InGaO3 (space group R32) | GW (G₀W₀@PBEsol) | calculated E_gap: 2.63 eV; vs experiment: InGaO3 (β-Ga2O3 type, C2/m): band gap 3.3 eV (approximate)
TaWMo (space group Fmm2), under biaxial strain of +1.6% in the (001) plane, other dimensions fixed | DFT-LDA | average DOS within approximately ±0.2 eV of the Fermi level: 0.484 states/eV per atom | average band velocity magnitude at EF: 7.679 10⁵ m/s | energy relative to the unstrained structure: 14.95 meV/atom | mean biaxial stress (tension positive): 9.200 GPa
LaTaO₄ (space group P-4m2) | hybrid DFT (HSE06) | calculated Eg^dir: 4.181 eV
Cs₂CuScCl₆ (space group P-3m1), biaxial ε∥ = -0.5%, (11-20) plane | SevenNet-l3i5 (machine-learned potential) | energy relative to the unstrained structure: -1.419 meV/atom | mean biaxial stress (tension positive): -0.284 GPa
GeSi₅N₈ (space group Pm) | PET-OMat-S+D3(BJ) (machine-learned potential) | Debye temperature from elastic wave velocities: 825.3 K
PbZnSnSe4 (space group I-4), -1% uniaxial strain along [001] | DFT (r2SCAN) | mean lateral strain ε_lat: 0.258 %
ZrTe (space group Fm-3m) | DFT-LDA | average DOS within approximately ±0.2 eV of the Fermi level: 0.984 states/eV per atom
CoI2 (space group C2/m) | vdW-DF-C09 | average DOS within approximately ±0.2 eV of the Fermi level: 1.143 states/eV per atom | DOS spin polarization near EF: -23.21 % | maximum local spin moment: 1.636 μ_B
CuBiO₂ (space group Immm), biaxial ε∥ = -1.5%, (010) plane | hybrid DFT (HSE06) | calculated Eg^dir: 1.697 eV
A15 V3Ga (space group Pm-3n) | DFT (PBEsol) | average DOS within approximately ±0.2 eV of the Fermi level: 1.917 states/eV per atom | DOS spin polarization near EF: -0.76 % | maximum local spin moment: 0.043 μ_B
TaNbAl₆ (space group C2/m) | DFT (PBE) | average DOS within approximately ±0.2 eV of the Fermi level: 0.139 states/eV per atom
WMoO₆ (space group P4/mmm), at a pressure of 5 GPa | DFT (PBE) | relative volume change: -2.162 %
In5PAs4 (space group I-4m2), +1.5% uniaxial strain along [110] | hybrid DFT (HSE06) | calculated E_gap: 0.47 eV
HfTiSi₂ (space group P2₁/m), biaxial ε∥ = +0.8%, (001) plane | DFT-LDA | average DOS within approximately ±0.2 eV of the Fermi level: 0.276 states/eV per atom
Y2Sc4InN7 (space group R3m) | DFT (PBE) | lattice parameter a: 3.305 angstrom | unit cell dimension c: 56.16 angstrom | volumetric mass density: 5.350 g/cc | ⟨dNN⟩: 2.316 angstrom | shortest N–neighbor distance in the first coordination shell: 2.265 angstrom | largest N–ligand distance in the first coordination shell: 2.405 angstrom
RuO₄ (space group C2/c), +1.6% axial strain in the [001] direction | PET-OMAD-S+D3(BJ) (machine-learned potential) | mean atomic volume: 15.0 A^3/atom
Li₂Cu₂TeO₆ (space group C2/m) | PBEsol+U | calculated E_gap: 2.46 eV
NaBiSSe (space group I4₁md), biaxial ε∥ = -0.5%, (110) plane | DFT (PBEsol) | mean atomic volume: 24.2 A^3/atom
Hg₂AsBr (space group R3m), at the lattice parameters of Hg₂AsCl | DFT-LDA | average DOS within approximately ±0.2 eV of the Fermi level: 0.140 states/eV per atom
ScB5N6 (space group P-6m2) | DFT-LDA (remark: doubtful) | average DOS within approximately ±0.4 eV of the Fermi level: 0.155 states/eV per atom
Fe2Sb (space group P4/nmm) | LAK | magnetization M: 1.85 μB/atom
Zn₂AsBr (space group R3m), sheared by +2.25% between the [0001] and [1-100] axes | DFT-LDA | lowest q = 0 optical phonon frequency ν_opt (minus sign if imaginary): 39.78 cm-1
rock-salt ScN (space group Fm-3m) | hybrid DFT (HSE06) | calculated E_gap: 0.90 eV; vs experiment: band gap 0.9 eV
magnetite (Fe₃O₄) | PBE+U (remark: doubtful: the average over energy may be far from the value at the Fermi level itself, and can even change the other way) | DOS spin polarization near EF: -48.10 %